{"formula": "C10H6Se2", "sg": "P-1, No. 2", "case": "+2% biaxial strain in the (001) plane, other dimensions held", "xc": "rVV10", "calculated band gap Eg [eV]": 2.1}
{"formula": "Mg2TaS3", "sg": "P-3m1, No. 164", "xc": "HSE06", "calculated band gap Eg [eV]": 0.0}
{"formula": "CaPbHgO2Cl2", "sg": "Cm", "xc": "HSE06", "calculated band gap Eg [eV]": 3.9}
{"formula": "RbCdBiBr6", "sg": "P312, No. 149", "xc": "HSE06", "calculated band gap Eg [eV]": 4.4}
{"formula": "Au6Zn", "sg": "R-3, No. 148", "case": "at 5 GPa", "xc": "PBEsol", "calculated band gap Eg [eV]": 0.0}
{"formula": "AuSi4Sb2", "sg": "C2/m, No. 12", "case": "+1% biaxial strain in the (001) plane", "xc": "HSE06", "calculated band gap Eg [eV]": 0.0}
{"formula": "Mg5Zr4", "sg": "I4/mmm", "xc": "r2SCAN+D3(BJ)", "calculated band gap Eg [eV]": 0.0}
{"formula": "CuAs2O4", "sg": "P42/mbc", "case": "+1.5% biaxial strain in the (110) plane", "xc": "LDA", "calculated band gap Eg [eV]": 0.0}